First-principles data

Compound & Case & Method & Remark & Result \\
\hline
CH$_2$CC + O → CHCC + OH reaction with all species adsorbed on Mo(110) & - & rev-vdW-DF2 & not checked against measurements & ΔE$_{rxn}$ (species adsorbed separately) 0.71 eV \\
CH$_3$NCH* → CH$_2$NCH* + H* on the Si-terminated NiSi$_2$(111) surface & - & optB88-vdW//rev-vdW-DF2 & not checked against measurements; the surface itself rearranges & ΔE$_{rxn}$ (species adsorbed separately) 0.24 eV \\
bond scission of adsorbed CHCHC(O)CHC that gives CCHC(O)CHC* and H* on ruthenium (0001) & - & r2SCAN+rVV10//rev-vdW-DF2 & not checked against measurements & ΔE$_{rxn}$ (species adsorbed separately) -0.31 eV \\
CH$_3$NC(CH$_3$)(O)NCH$_3$(a) → CH$_3$NC(CH$_3$)O(a) + CH$_3$N(a) on the iridium (111) surface & - & RPBE//rev-vdW-DF2 & not checked against measurements & ΔE$_{rxn}$ (species adsorbed separately) -1.95 eV \\
surface reaction cyclo[CH(SiH$_2$)CHCHCHCH]* → cyclo[CH(SiH)CHCHCHCH]* + H* over the Si-terminated (10$\bar{1}$2) plane of TaSi$_2$ & - & RPBE//rev-vdW-DF2 & not checked against measurements & ΔE$_{rxn}$ (species adsorbed separately) -0.04 eV \\
the reaction AlH(CH3)2Cl* → Al(CH3)2Cl* + H* on Al/Rh-terminated RhAl(110) & - & RPBE//rev-vdW-DF2 & this method puts whole depositions too far uphill; a bond is so stretched that an adsorbate may be little more than its pieces & ΔE$_{rxn}$ (species adsorbed separately) -0.02 eV \\
the reaction CH3N(CH2)CH3* → CH3N(CH)CH3* + H* on Co(0001) & - & rev-vdW-DF2 & not checked against measurements & ΔE$_{rxn}$ (species adsorbed separately) -0.05 eV \\
reaction Pt(CH3)2(Cp)* → Pt(CH3)(Cp)* + CH3* on Si-terminated PtSi(011) (axes b < a < c) & - & optB88-vdW//rev-vdW-DF2 & this method puts whole depositions too far uphill; the surface itself rearranges & ΔE$_{rxn}$ (species adsorbed separately) -1.13 eV \\
Rh(CH$_2$CHCH$_2$)(CO)$_2$ + H → Rh(CO)$_2$ + CH$_3$CHCH$_2$ reaction with all species adsorbed on Rh(111) & - & optB88-vdW//rev-vdW-DF2 & this method puts whole depositions too far uphill & ΔE$_{rxn}$ (species adsorbed separately) 0.22 eV \\
amorphous Si$_3$N$_4$ functionalized with NH$_2$ (4.3/nm²) and NH (4.3/nm²) & etch step (*N)2(*NH)Si(NH2) + HF(g) + HF(g) → (*N)(*NH)SiF(NH2) + *NH + HF(g) (HF breaking the Si-N back bond (to *N), with a second HF as the proton's relay), Si site with initial Si-N bond lengths of 1.71, 1.71, 1.81 and 1.85 Å, cleavage of the 1.81 Å bond, 1.16 nm² surface cell & r2SCAN+rVV10 & not checked against measurements; one patch of a glass that a learned potential made; one site of one small amorphous model; the surface is metastable, as it has a lower form & ΔE$_{rxn}$ (separated reactants → separated products, best site found) -2.32 eV \\
monoclinic HfO$_2$($\bar{1}$11) with hydroxyl coverages of 2.3 OH/nm² (terminal) and 2.3 OH/nm² (bridging) & reaction O-Hf(NEtMe)3* → O-Hf(NEtMe)(NMeCHMe)* + HNEtMe (hydrogen transfer between ligands; following O-H* + Hf(NEtMe)4 → O-Hf(NEtMe)3* + HNEtMe; the grafted Hf is bonded to two O of the surface), slab model with a 1.31 nm² lateral cell & HSE06-D3(BJ)//r2SCAN+rVV10 & not checked against measurements & reaction energy with products at infinite separation 2.29 eV; best-site reaction energy, products separated 2.17 eV; reaction energy to the adsorbed products, before desorption 1.06 eV; energy cost of desorbing the gaseous product from the surface 1.23 eV \\
CH$_3$NCH* decomposition to CH$_3$NC* + H* on the Si termination of C49-TiSi$_2$(021) in the a < c < b cell setting & - & r2SCAN+rVV10//rev-vdW-DF2 & not checked against measurements & ΔE$_{rxn}$ (species adsorbed separately) 0.28 eV \\
pristine W(110) & reaction FC6H4NH2 → C6H5FN* + H* (by C-H scission), 1.13 nm² of surface per supercell & RPBE//r2SCAN+rVV10 & not checked against measurements & reaction energy to the adsorbed products, relative to the separated reactants -1.22 eV \\
the reaction CCC* → C2* + C* on Si-terminated Mo5Si3(110) & - & RPBE//rev-vdW-DF2 & not checked against measurements & ΔE$_{rxn}$ (species adsorbed separately) 1.43 eV \\
H$_2$* + Cl* → HCl* + H* on the aluminum-terminated (110) surface of Al$_3$Ta & - & r2SCAN+rVV10//rev-vdW-DF2 & not checked against measurements & ΔE$_{rxn}$ (species adsorbed separately) 1.48 eV \\
the reaction CNH2* → CNH* + H* on N/Ti-terminated TiN(100) & - & optB88-vdW//rev-vdW-DF2 & not checked against measurements & ΔE$_{rxn}$ (species adsorbed separately) 0.18 eV \\
amorphous WO$_3$ surface bearing 4.1 OH groups per square nanometer, a model of the native oxide on W metal & reaction O-H* + MoO2Cl2 → O-MoO2Cl* + HCl, 1.46 nm² of surface per supercell & HSE06-D3(BJ)//r2SCAN+rVV10 & not checked against measurements; one patch of a glass that a learned potential made; other bonds change too & reaction energy to the adsorbed products, relative to the separated reactants -0.53 eV; reaction energy from the separated reactants to the separated products -0.15 eV; reaction energy for desorption of the gaseous product 0.39 eV \\
clean GaN(10$\bar{1}$0) surface & etch step (*N)2(*NCl)GaCl → the surface without it + GaCl(g) (GaCl leaving; once the site has reacted with 1 Cl2), simulation box with 0.99 nm² in-plane area & r2SCAN+rVV10 & not checked against measurements & reaction energy ΔE with the products at infinite separation 6.48 eV \\
a-TiO$_2$ with a surface OH coverage of 4.1 per nm² & reaction [C4H9S]* + MoO2Cl2 → Cl* + [C4H9S]MoO2Cl at a full inhibitor layer of butanethiol (bound by BuSH + OH* → C4H9S* + H2O; 2.7 per nm²), less one molecule per cell,, 1.46 nm² of surface per supercell & rev-vdW-DF2//r2SCAN+rVV10 & not checked against measurements; one patch of a glass that a learned potential made & reaction energy from the separated reactants to the separated products -0.07 eV \\
monolayer MoS2, with one top S in 16 missing & etch step NF3(g) → F (on 2 Mo) + NF2 (near the surface, with no covalent bond to it) (NF3 breaking its N-F bond), simulation box with 1.40 nm² in-plane area & RPBE//r2SCAN+rVV10 & not checked against measurements; the path was followed in a higher electronic state & energy of reaction (infinitely separated reactants to product) -1.01 eV \\
the reaction MoOBr3* → MoOBr2* + Br* on Si-terminated Mo3Si(110) & - & rev-vdW-DF2 & this method puts whole depositions too far uphill & ΔE$_{rxn}$ (species adsorbed separately) -0.24 eV \\
SiH$_2$I$_2$* → SiHI$_2$* + H* on Si-terminated tetragonal MoSi$_2$(112) with 16.9 preadsorbed Si atoms/nm² & slab area 1.24 × 10⁻¹⁴ cm² per cell & RPBE//rev-vdW-DF2 & not checked against measurements; the surface itself rearranges; the layer rearranges into a lower form than its reference; the layer has a lower arrangement that the search missed & ΔE$_{rxn}$ (species adsorbed separately) -1.20 eV \\
Pt(111) with a terrace Cl density of 5.6 per nm² & etch step *PtCl + *Cl → PtCl2(g) (the Pt is an adatom, and takes Cl from the terrace), periodic surface cell, 1.07 nm² in area & RPBE//r2SCAN+rVV10 & not checked against measurements; its electronic state is in doubt; the open-shell product is less sure & ΔE$_{rxn}$ (to separated products) 1.52 eV; desorption energy of the gaseous reaction product 1.62 eV; energy cost of releasing the gaseous product from its lowest adsorbed form found 1.60 eV \\
2×1 reconstruction of the Si$_{0.5}$Ge$_{0.5}$ (100) surface terminated with one hydrogen per dimerized atom & reaction Ge-H* + AsH3 → Ge-AsH2* + H2, 1.22 nm² of surface per supercell & r2SCAN+rVV10 & not checked against measurements; one random arrangement of the alloy & reaction energy to the adsorbed products, relative to the separated reactants -0.53 eV; reaction energy from the separated reactants to the separated products -0.50 eV; reaction energy for desorption of the gaseous product 0.02 eV \\